Computed values

HSE06 run on Ca2ZnP2 (Cmc21, orthorhombic) finished: computed band gap E_g = 1.71 eV
r²SCAN run on Y2CoRu3 (R-3m, rhombohedral) finished: computed band gap E_g = 0.00 eV
DD-r2SCANH with spin-orbit coupling run on Bi2O3 (C2/c, monoclinic) finished: computed band gap E_g = 2.45 eV [expt.: Bi2O3 (phase not stated): band gap 2.8 eV (n-type)]
HSE06 run on Rh2WO6 (P42/mnm, tetragonal) finished: computed band gap E_g = 1.22 eV
r²SCAN run on ZrTi2C (P2/m, monoclinic) finished: computed band gap E_g = 0.00 eV
SCAN run on Ba2Ca2Sb2O (I4/mmm) finished: computed band gap E_g = 0.70 eV
HSE06 run on LuInF6 (Fm-3m, cubic) finished: computed band gap E_g = 7.95 eV
r2SCAN+rVV10 run on MgRu2Te5 (I4/mcm, tetragonal) finished: computed band gap E_g = 0.00 eV
r2SCAN+rVV10 run on Si2Se3 (Cm, monoclinic) finished: computed band gap E_g = 2.82 eV
r2SCAN+rVV10 run on MgCu2Sb2 (P-4m2) finished: computed band gap E_g = 0.00 eV
DD-r2SCANH with spin-orbit coupling run on CsPaSe3 (Pm-3m) finished: computed band gap E_g = 1.36 eV
r2SCAN+U+rVV10 run on Bi2FeO5 (P-1, triclinic) finished: computed band gap E_g = 0.81 eV
HSE06 run on La3GdRuI5 (P1) finished: computed band gap E_g = 0.41 eV
r2SCAN+rVV10 run on Ta3C2O2 (R-3m, rhombohedral) finished: computed band gap E_g = 0.00 eV
HSE06 run on chalcopyrite CuAlTe2 finished: computed band gap E_g = 2.27 eV [expt.: band gap 2.06 eV (approximate)]
HSE06 run on Be3WN4 (Pmc21, orthorhombic) finished: computed band gap E_g = 1.20 eV
r²SCAN run on SrCoSb2S5 (P212121, orthorhombic) finished: computed band gap E_g = 0.74 eV
HSE06 run on Ba2IrO5 (Pnma) finished: computed band gap E_g = 2.01 eV
HSEsol run on Cs2ZnSb2Te5 (P21/m) finished: computed band gap E_g = 1.09 eV
HSE06 run on Be6SiC4 (P-4m2) finished: computed band gap E_g = 1.38 eV
r2SCAN+U run on AgMn3F8 (P-1, triclinic) finished: computed band gap E_g = 0.73 eV
HSE06 run on NaZnSiO3(OH) (P212121, orthorhombic) finished: computed band gap E_g = 5.38 eV
HSE06 run on LaYO3 (R-3, rhombohedral) finished: computed band gap E_g = 5.46 eV
HSE06 run on MgAlBO4 (Pnma) finished: computed band gap E_g = 8.26 eV